Calculated properties

HSE06 on r2SCAN geometries gives an O atom (bonded to 1 In and 2 Ga; to 2 In and 2 Ga without the defect; 3.88 Å from the defect) at an O vacancy (charge 0; the missing O was bonded to 1 In and 2 Ga; nearest metals In at 1.7 Å, Ga at 1.8 Å, Ga at 2.6 Å, Ga at 3.1 Å and In at 3.8 Å) in amorphous In-Ga-Zn-O (In:Ga:Zn = 3:2:1) (remark: such values missed their lab check; a learned potential made the glass) a quadrupole coupling C_Q of ¹⁷O of 4.14 MHz.
rev-vdW-DF2 on r2SCAN+rVV10 geometries predicts that one H2O molecule in a-GeS2 (remark: not checked against measurements; a learned potential made the glass; in some cells a lower path may be missing, or what the saddle joins is unconfirmed, or the barrier is only a lower bound for its path, or one of the path's saddles is unconfirmed, so the barrier may be too low, or the top is approximate, as no saddle converged) has a barrier to permeation (highest point of the easiest path through the glass, relative to the free gas, median over 5 cells) of -0.01 eV and a barrier to diffusion (highest point of the easiest path through the glass, relative to the lowest site, median over 5 cells) of 0.50 eV.
HSE06 on r2SCAN geometries gives an O atom (bonded to 1 In and 2 Ga; 3.16 Å from the defect) at an O vacancy holding two H (charge 0; as two H on metals; the missing O was bonded to 1 In and 2 Zn; nearest metals Zn at 2.0 Å, In at 2.0 Å, Zn at 2.3 Å, In at 3.2 Å and Ga at 3.5 Å) in amorphous In-Ga-Zn-O (In:Ga:Zn = 3:1:2) (remark: such values missed their lab check; a learned potential made the glass) a quadrupole coupling C_Q of ¹⁷O of 5.40 MHz.
ωB97M-V/SMD//B3LYP-D4 gives the aqueous cleavage of the Ge-Si bond of Ge(SiH3)(OH)2-SiH3 (a cluster model of SiGe) by OH⁻ (4 further explicit waters, etchant at 1 mol/L, associative path) (remark: this method missed its lab check) an electronic energy of the product complex relative to the separated reactants of -85.8 kJ/mol.
HSE06 on r2SCAN geometries predicts that a Ga atom (bonded to 4 O; 3.54 Å from the defect) at an O vacancy (charge 0; the missing O was bonded to 3 Ga; nearest metals Ga at 1.4 Å, Ga at 1.6 Å, Ga at 2.0 Å, Zn at 3.4 Å and Ga at 3.5 Å) in amorphous Ga-Zn oxide (Ga:Zn = 2:1) (remark: such values missed their lab check; a learned potential made the glass; the sign means little, as η is near 1) has a quadrupole coupling C_Q of ⁷¹Ga of -8.2 MHz.
r²SCAN gives an In atom (neighbours O at 2.02, 2.07, 2.10, 2.29 and 2.37 Å; nearest metal Zn at 2.78 Å; 2.72 Å from the defect) at an O vacancy with one H 3.6 Å away (charge 0; as H on metal; the missing O was bonded to 3 In; the metals nearest to the vacant site are In at 2.0 Å, In at 2.0 Å, In at 2.7 Å, In at 3.4 Å and In at 3.5 Å) in amorphous In-Zn oxide (In:Zn = 2:1) (remark: a learned potential made the glass; it may ionize in a larger cell; this form is never the stable one in HSE06) a net s spin on the atom (in its PAW sphere) of -0.002 electrons, a net p spin on the atom (in its PAW sphere) of 0.002 electrons and a net d spin on the atom (in its PAW sphere) of 0.005 electrons.
harmonic transition-state theory on optB88-vdW//rev-vdW-DF2 gives the reaction Ta(cyclo[CCHCHCHCH])(CO)4* → Ta(CO)4* + cyclo[CCHCHCHCH]* on N-terminated ε-TaN(10-11) (remark: the same calculation in rev-vdW-DF2 missed its lab check on barriers; an adsorbate's ring lies on the surface, and has nearly left its metal) a log10 of the forward rate constant in s⁻¹ (200 °C) of 7.1, a log10 of the forward rate constant in s⁻¹ (300 °C) of 8.0 and a log10 of the forward rate constant in s⁻¹ (400 °C) of 8.7.
r2SCAN molecular dynamics gives the recoil ejection of SiH3 from the surface of H-saturated Si(110) (one H per surface Si) after addition of 9.6 H/nm² (T = 0 K, supercell area 1.25 nm², outward normal recoil of the whole SiH3 species, with its Si atom 2.44 Å deeper than the topmost atom and 1 Si–Si bond to the surface) (remark: not checked against measurements) an outward kinetic energy left to the SiH3 once it has escaped (estimated after a recoil of 8.292 eV) of 1.67 eV, an outward kinetic energy left to the SiH3 once it has escaped (estimated after a recoil of 9.252 eV) of 4.00 eV and an outward kinetic energy left to the SiH3 once it has escaped (estimated after a recoil of 11.52 eV) of 7.07 eV.
PW6B95-D3(BJ)//ωB97X-D3(BJ) predicts that the reactant complex of the gas-phase ligand exchange ReF6 + Al(CH3)2Cl → ReClF5 + Al(CH3)2F (doublet) (remark: not checked against measurements; strong spin-orbit coupling is left out) has an enthalpy at 298 K relative to the separated reactants of -29.3 kJ/mol.
r2SCAN with half a core hole gives a hydroxyl's O at interstitial H (charge +1) in amorphous In-Zn-O with In:Zn = 5:1 (remark: such values missed their lab check; a learned potential made the glass; some sites include a lasting rearrangement of the glass) a shift of the onset of the O K-edge absorption (relative to the same atom without the defect, mean over 28 sites) of 2.14 eV, a shift of the onset of the O K-edge absorption (relative to the same atom without the defect, lowest of 28 sites) of 1.60 eV, a shift of the onset of the O K-edge absorption (relative to the same atom without the defect, highest of 28 sites) of 2.67 eV, a scatter (1σ) of the shift of the onset of the O K-edge absorption (over 28 sites) of 0.27 eV, a shift of the onset of the O K-edge absorption (relative to the same atom without the defect, mean over the 6 sites where it's bonded to 2 In and 1 Zn) of 2.14 eV and a shift of the onset of the O K-edge absorption (relative to the same atom without the defect, mean over the 17 sites where it's bonded to 3 In) of 2.09 eV.
r2SCAN on HSE06 geometries predicts that Rh_Sn in tetragonal rutile tin dioxide (charge +1, spin 1, about D2h symmetry, nucleus: Rh with 6 O at 1.94 to 1.96 Å, part of the defect and with the most spin) has a net spin on the atom (in its Voronoi cell) of 1.070 electrons.
PBEsol ΔSCF on r2SCAN+rVV10 geometries predicts that a surface Si atom (bonded to O and 2 Ge, and to O of the adsorbate; 1.2 Å below the adsorbate-free surface's top heavy atom) beside adsorbed atomic O on Si0.5Ge0.5(100), with OH on each dimer's Si and H on its Ge, on alternate sides of the row (coverage 0.82 per nm²) (remark: one random arrangement of the alloy; a bond of the surface opens) has a core-level Si 2p3/2 binding energy (from the vacuum level of the adsorbate-free surface, calibrated to one measured line) of 105.24 eV and a core-level Si 2p3/2 binding-energy shift (relative to the substrate's own line) of 1.48 eV.
HSE06 gives the (Si_Hf–Si_Hf) defect complex in monoclinic hafnia [#14] (charge +1, spin 1/2, about C1 symmetry, nucleus: Hf with 7 O at 2.01 to 2.27 Å, 2.27 Å from the atom with the most spin) a net spin on the atom (in its Voronoi cell) of -0.014 electrons, a net s spin on the atom (in its PAW sphere) of -0.001 electrons, a net p spin on the atom (in its PAW sphere) of -0.001 electrons and a net d spin on the atom (in its PAW sphere) of -0.013 electrons.
PBE0-D3(BJ) on r2SCAN+rVV10 geometries gives the reaction Y-O + HBr → Y-Br + H-O of one molecule with one Y-O bond in a-Y2O3 (minimum encountered when sampling such bonds) (remark: the same calculation in r2SCAN+rVV10 missed its lab check on reaction energies; a learned potential made the glass; the search is unsure in glasses with a metal; the attacked bond doesn't fully break; includes a lasting rearrangement of the glass) a reaction energy (from the free gas and the empty glass, negative if favourable) of -2.07 eV.
harmonic transition-state theory on optB88-vdW//rev-vdW-DF2 gives NiCl2* → NiCl* + Cl* on the Ni-terminated δ-Ni2Si(100) surface (b < a < c setting) with 13.4 Si/nm² preadsorbed (A = 1.05 nm²) (remark: the same calculation in rev-vdW-DF2 missed its lab check on clean surfaces' barriers; the saddle is mainly another motion than the bond's breaking) a log10 of the reaction probability per collision from the gas (300 °C) of 0.0.
r2SCAN molecular dynamics gives the recoil ejection of Cl from the surface of α-quartz SiO2(0001) with a geminal-silanol density of 9.7 nm⁻², plus 4.2 HCl/nm² (kick along the outward normal to the Cl atom, which has no covalent bonds to the surface and lies 1.03 Å below the highest atom, 1.44 nm² cell at 0 K, one trajectory after a recoil of 2.07 eV, the departing fragment being the kicked atoms with any ligands that hung on them, less any that have broken away) (remark: may be off, as the trajectory didn't conserve energy well) a rise of the departing fragment (at 155.8 fs) of 3.52 Å, a rise of the departing fragment (at 193.09 fs) of 4.01 Å, a rise of the departing fragment (at 243.39 fs) of 4.51 Å, a rise of the departing fragment (at 294.81 fs) of 5.00 Å, a rise of the departing fragment (at 342.34 fs) of 5.50 Å and a rise of the departing fragment (at 394.16 fs) of 6.01 Å.